transition-state theory on optB88-vdW//r²SCAN+rVV10 run on amorphous Ta₂O₅ surface with an OH density of 4.7 nm⁻², reaction O-H* + MoOCl4 → O-MoOCl3* + HCl, surface cell area 1.27 nm², p = 10 Pa (remark: r2SCAN+rVV10 missed its lab check on sticking probabilities; a lower path may exist; a proton moves first, over the path's highest saddle; includes a surface proton's move; one patch of a glass that a learned potential made; other bonds change too; the slab has a lower form) finished: log10 of the net rate per site in s⁻¹, ignoring competing reactions (150 °C) = 4.2, log10 of the net rate per site in s⁻¹, ignoring competing reactions (250 °C) = 4.2, log10 of the net rate per site in s⁻¹, ignoring competing reactions (350 °C) = 4.1, log10 of the net rate per site in s⁻¹, ignoring competing reactions (450 °C) = 4.1
transition-state theory on r²SCAN+rVV10 run on Cu₂O(100) surface bearing 5.6 bridging OH groups per nm², representing the native oxide of copper, reaction Hf(NMe2)4 → Hf(NMe2)3* + NMe2* (Hf(NMe2)4 = tetrakis(dimethylamido)hafnium) at a full inhibitor layer of butylphosphonic acid (bound by BuPO3H2 + OH* → PC4H10O3* + H2O; 5.6 per nm²), less one molecule per cell,, surface cell area 1.43 nm², p = 10 Pa (remark: not checked against measurements; from a constrained structure, not a true saddle; the final products' energy is unknown; the reference layer relaxed to a lower form; with estimated vibrations) finished: log10 of the net rate per site in s⁻¹, ignoring competing reactions (150 °C) = -84.7, log10 of the net rate per site in s⁻¹, ignoring competing reactions (250 °C) = -69.5, log10 of the net rate per site in s⁻¹, ignoring competing reactions (350 °C) = -59.2
transition-state theory on optB88-vdW//r²SCAN+rVV10 run on Ru(0001) with 1 ML of H in fcc hollow sites, reaction MoCl5 → MoCl4* + Cl*, surface cell area 1.01 nm², p = 10 Pa (remark: r2SCAN+rVV10 missed its lab check on sticking probabilities; another reaction may be faster; crowded by its periodic images; the adsorbed molecule is an ion; the product can fall back, so it assumes a further step that takes 1 s) finished: log10 of the net rate per site in s⁻¹, ignoring competing reactions (150 °C) = -4.3, log10 of the net rate per site in s⁻¹, ignoring competing reactions (250 °C) = -5.9, log10 of the net rate per site in s⁻¹, ignoring competing reactions (350 °C) = -7.0, log10 of the net rate per site in s⁻¹, ignoring competing reactions (450 °C) = -7.8
transition-state theory on optB88-vdW//r²SCAN+rVV10 run on bare W(110) slab, reaction Hf(NEtMe)4 → C12H31HfN4* + H* (by C-H scission; Hf(NEtMe)4 = tetrakis(ethylmethylamido)hafnium) at a full inhibitor layer of 3-hexyne (bound by hexyne → C6H9* + ½ H2; 3.4 per nm²), less one molecule per cell,, surface cell area 1.48 nm², p = 10 Pa (remark: not checked against measurements; assumes that the H is carried off; with estimated vibrations) finished: log10 of the net rate per site in s⁻¹, ignoring competing reactions (150 °C) = -2.0, log10 of the net rate per site in s⁻¹, ignoring competing reactions (250 °C) = -3.0, log10 of the net rate per site in s⁻¹, ignoring competing reactions (350 °C) = -3.7
transition-state theory on optB88-vdW//r²SCAN+rVV10 run on amorphous Si₃N₄ with 4.3×10¹⁴ cm⁻² NH₂ and 4.3×10¹⁴ cm⁻² NH, reaction C3H7Cl2Si* + H2O → C3H8Cl2OSi + H* at a full inhibitor layer of trichloro(propyl)silane (bound by Si(nPr)Cl3 + H* → SiC3H7Cl2* + HCl; 2.6 per nm²), surface cell area 1.16 nm², p = 10 Pa (remark: r2SCAN+rVV10 missed its lab check on layers' densities and losses; a higher saddle may lie on the way; its edge-sharing tetrahedra may be unusually reactive; one patch of a glass that a learned potential made; the loss may only thin the layer; the slab has a lower form) finished: log10 of the net rate per site in s⁻¹, ignoring competing reactions (150 °C) = -8.8, log10 of the net rate per site in s⁻¹, ignoring competing reactions (250 °C) = -7.0, log10 of the net rate per site in s⁻¹, ignoring competing reactions (350 °C) = -5.8, log10 of the net rate per site in s⁻¹, ignoring competing reactions (450 °C) = -4.9
transition-state theory on rev-vdW-DF2//r²SCAN+rVV10 run on bare Cu(111) slab, reaction Ru(tmm)(CO)3 → Ru(tmm)(CO)2* + CO* (Ru(tmm)(CO)3 = tricarbonyl(trimethylenemethane)ruthenium) at a full inhibitor layer of methanesulfonic acid (bound by MeSO3H → CH3SO3* + ½ H2; 5.4 per nm²), less one molecule per cell,, surface cell area 1.48 nm², p = 10 Pa (remark: not checked against measurements; from a constrained structure, not a true saddle; the inhibitors move aside, over an unknown barrier; the product can fall back, so it assumes a further step that takes 1 s; the reference layer relaxed to a lower form; with estimated vibrations) finished: log10 of the net rate per site in s⁻¹, ignoring competing reactions (150 °C) = -22.2, log10 of the net rate per site in s⁻¹, ignoring competing reactions (250 °C) = -19.0, log10 of the net rate per site in s⁻¹, ignoring competing reactions (350 °C) = -18.0
transition-state theory on rev-vdW-DF2//r²SCAN+rVV10 run on bare TiN(100), reaction Hacac → C5H7O2* + H* (by C-H scission, with the H going to the surface's N; Hacac = acetylacetone (enol)), 1.16 nm² cell, gas at 10 Pa (remark: this method missed its lab check on sticking probabilities; the product can fall back, so it assumes a further step that takes 1 s; with estimated vibrations) finished: log10 of the net rate per site in s⁻¹, ignoring competing reactions (150 °C) = -8.2, log10 of the net rate per site in s⁻¹, ignoring competing reactions (250 °C) = -6.6, log10 of the net rate per site in s⁻¹, ignoring competing reactions (350 °C) = -7.4, log10 of the net rate per site in s⁻¹, ignoring competing reactions (450 °C) = -8.3
transition-state theory on HSE06-D3(BJ)//r²SCAN+rVV10 run on amorphous HfO2 with 6.7 OH per nm², reaction O-H* + Hf(MeCp)2Me(OMe) → O-Hf(MeCp)2(OMe)* + CH4 (Hf(MeCp)2Me(OMe) = methoxo(methyl)bis(methylcyclopentadienyl)hafnium) at a full inhibitor layer of bis(dimethylamino)dimethylsilane (bound by SiMe2(NMe2)2 + H* → SiC4H12N* + C2H7N; 1.7 per nm²), 1.19 nm² cell, gas at 10 Pa (remark: not checked against measurements; a surface atom is drawn up, over an unknown barrier; an unconfirmed saddle; one patch of a glass that a learned potential made; the separated products may be too high; with estimated vibrations) finished: log10 of the net rate per site in s⁻¹, ignoring competing reactions (150 °C) = -21.9, log10 of the net rate per site in s⁻¹, ignoring competing reactions (250 °C) = -18.7, log10 of the net rate per site in s⁻¹, ignoring competing reactions (350 °C) = -16.5